formula  space group  method  result
Cl₃O₂Re  #58  r²SCAN+rVV10  electron density of states mass 20 m_e; effective density of conduction states at 300 K 2.2e+21 per cm³; distance to the next conduction band 0.00 eV; hole mass 13 m_e; hole density of states mass 14 m_e; effective density of valence states at 300 K 1.3e+21 per cm³
Co₂CuLa  #166  DFT (r2SCAN)  states at the Fermi level 0.75 per eV per atom